Computed values

ordered Hf<sub>0.5</sub>Zr<sub>0.5</sub>O<sub>2</sub> (space group #7), scandium replacing hafnium, chemically ordered alloy, most stable configuration at every charge state by DFT (r2SCAN) (remark: not checked against measurements) -> defect relaxation volume in charge state -1 at E<sub>F</sub> = E<sub>VBM</sub> 0.9 Å^3, charge-state -1 relaxation volume, Fermi level pinned to the conduction band edge -1.2 Å^3, biaxial strain coefficient of the formation energy ((001) plane, tensile strain positive) in charge state -1, Fermi energy at the valence-band maximum -2 meV/%, strain coefficient of the formation energy for uniaxial stress along [100], tension positive, charge state q = -1, E<sub>F</sub> = VBM 23 meV/%
In-Ga-Zn oxide (amorphous, 2:1:2 metal atomic ratio), Zn atom (bonded to 5 O; 3.76 Å from the defect) at an O vacancy holding one H (charge -1; as H on metal; the missing O was bonded to 1 In, 1 Ga and 1 Zn; nearest metals Ga at 1.9 Å, Zn at 1.9 Å, In at 2.2 Å, In at 3.5 Å and Ga at 3.5 Å) by LAK on r2SCAN geometries (remark: such values missed their lab check; a learned potential made the glass; it may ionize in a larger cell; metals trap two of the electrons, and in HSE06 such forms are almost never as stable as charge +1) -> ⁶⁷Zn C_Q -5.6 MHz
Si-terminated (210) surface of TiSi (indexed with b < c < a) with a layer of adsorbed Cl atoms, 0.97 nm² surface supercell by optB88-vdW//rev-vdW-DF2 (remark: not checked against measurements) -> mean formation energy per adsorbate at 1.0 per nm², against Cl<sub>2</sub>(g) -2.39 eV, mean formation energy per adsorbate at 2.1 per nm², against Cl<sub>2</sub>(g) -2.39 eV, mean formation energy per adsorbate at 3.1 per nm², against Cl<sub>2</sub>(g) -2.35 eV, mean formation energy per adsorbate at 4.1 per nm², against Cl<sub>2</sub>(g) -2.34 eV, mean formation energy per adsorbate at 6.2 per nm², against Cl<sub>2</sub>(g) -2.20 eV, mean formation energy per adsorbate at 7.2 per nm², against Cl<sub>2</sub>(g) -2.13 eV
calcium-doped wurtzite ZnO (25% of cation sites), (0001) film, -3% epitaxial strain, one Zn<sub>36</sub>Ca<sub>12</sub>O<sub>48</sub> SQS supercell by DFT (r2SCAN) (remark: the same calculation in HSE06 missed its lab check) -> calculated E<sub>gap</sub> (counting any defect levels) 1.9 eV
bare Rh(111) slab, surface Rh atom (bonded to 9 Rh, and to C of the adsorbate; 0.2 Å above the adsorbate-free surface's top heavy atom) beside intact adsorbed acetylacetone (enol), surface coverage 1.01 nm⁻² by r2SCAN ΔSCF on r2SCAN+rVV10 geometries (remark: its lab check passed, but had no case like this) -> binding energy of the Rh 3d5/2 photoemission line (zero at the Fermi level, calibrated using one measured line) 306.85 eV, Rh 3d5/2 core-level shift with respect to the substrate line -0.37 eV, ΔBE_initial(Rh 3d5/2) vs. substrate peak -0.58 eV, relaxation contribution to the Rh 3d5/2 chemical shift with respect to the substrate peak 0.21 eV
In-Ga-Zn oxide (amorphous, 1:1:2 metal atomic ratio), In atom (neighbours O at 2.11, 2.14, 2.21, 2.24, 2.31 and 2.40 Å; nearest metal Zn at 2.90 Å; 3.91 Å from the defect) at an O vacancy (charge +1; the missing O was bonded to 2 In and 2 Zn; nearest metals Zn at 2.0 Å, In at 2.1 Å, In at 2.3 Å, Zn at 2.4 Å and In at 3.2 Å) by LAK on r2SCAN geometries (remark: not checked against measurements; a learned potential made the glass; the isotropic part lacks core polarization; this form is never the stable one in HSE06) -> isotropic hyperfine interaction with the indium-115 nucleus 86.0 MHz, weakest principal hyperfine coupling to the indium-115 nucleus 84.0 MHz, principal value of A(¹¹⁵In) with the second-largest magnitude 85.0 MHz, strongest principal hyperfine coupling to the indium-115 nucleus 88.0 MHz
the gas-phase dissociative ionization e⁻ + Rh(O)H2 → Rh(O)H + H⁺ + 2 e⁻ by B2GP-PLYP-D3(BJ)//ωB97X-D3(BJ) (remark: not checked against measurements) -> thermochemical reaction threshold ΔE(0 K) 15.70 eV
free pair of neutral helium and magnesium atoms, for the lowest state found, signed by the polarity of the magnesium end by scalar-relativistic r2SCAN -> dipole moment at R = 0.05 Å 0.00 D, dipole moment at R = 0.07 Å 0.07 D, dipole moment at R = 0.1 Å 0.15 D, dipole moment at R = 0.125 Å 0.10 D, dipole moment at R = 0.15 Å -0.01 D, dipole moment at R = 0.2 Å -0.21 D